| crystal | symmetry | system | theory | remark | result |
|---|---|---|---|---|---|
| Hf2N2Se | P6_3/mmc, #194 | +1.6% biaxial strain in the (0001) plane | MS0 | - | direction-averaged hole mass mh (harmonic mean) 0.419 m_e; strain-induced change in total energy 7.504 meV atom⁻¹; direction-averaged in-plane stress σip (positive for tension) 5.397 GPa |
| Sn3P4 | P-43m | - | r²SCAN | - | direction-averaged hole mass mh (harmonic mean) 0.408 m_e; median energy of optical excitations 3.832 eV |
| C26H16Te2 | P2/c, #13 | - | HLE16 | - | direction-averaged hole mass mh (harmonic mean) 3.299 m_e |
| MgAu2SiS2Se2 | C2, #5 | - | MS0 | doubtful | direction-averaged hole mass mh (harmonic mean) 1.044 m_e |